β-silicon nitride (space group P6_3/m, No. 176), boron–oxygen defect pair (B_Si–O_N), charge -1, spin 1/2, on the N site with 3 Si at a mean 1.74 Å, about C1 symmetry, nucleus: N with 3 Si at 1.71 to 1.74 Å, 2.86 Å from the atom with the most spin | r²SCAN on HSE06 geometries (remark: this charge is never the stable one; in a test radical the isotropic part was over 25% off the all-electron value) | ¹⁴N isotropic hyperfine coupling constant: 19.6 MHz | ¹⁴N anisotropic hyperfine constant b (A∥ = a + 2b): 1.13 MHz